DFT results

| compound | symmetry | system | theory | remark | result |
|---|---|---|---|---|---|
| orthorhombic V2TaSn | No. 63 | -2.25% (001) biaxial strain | r2SCAN meta-GGA | - | DOS near E_F (about ±0.2 eV) 0.818 states/eV per atom; strain energy 16.72 meV/atom; half-trace of the in-plane stress tensor (compression negative) -7.409 GPa |
| monoclinic V4C3 | No. 12 | - | DFT (PBEsol) | - | DOS near E_F (about ±0.2 eV) 0.558 states/eV per atom; Voigt–Reuss–Hill shear modulus 147.0 GPa; E_Hill 369.1 GPa; E − E(Cmmm) 32.86 meV/atom; Voigt-Reuss-Hill Poisson ratio ν_VRH 0.255; v_L (polycrystal) 8.744 km s⁻¹ |
| monoclinic K5AuI4 | No. 12 | - | r2SCAN meta-GGA | - | cell parameter a 16.45 Å; unit cell dimension b 4.963 Å; length of lattice vector c 12.15 Å; mass density 3.462 g/cc; ⟨d_NN⟩ 3.472 Å; β (conventional cell) 119.5 degrees |
| rhombohedral Sc6WO12 | No. 148 | constrained to the Ti6WO12 lattice | r2SCAN meta-GGA | - | computed energy gap 3.6 eV |
| monoclinic K2NaRhI4Br2 | No. 12 | - | MGGAC | doubtful | directional harmonic mean hole mass ⟨1/m_h*⟩⁻¹ 1.326 m₀ |
| ScYAl2N4 | P2/m | - | DFT-LDA | - | enthalpy of formation -1.8 eV per atom |
| Li2BaSe2 | P-3m1 | - | HSE06 hybrid DFT | - | computed energy gap 3.4 eV |
| tetragonal RuMo5Al2 | No. 115 | - | DFT (PBEsol) | - | enthalpy of formation -0.2 eV per atom |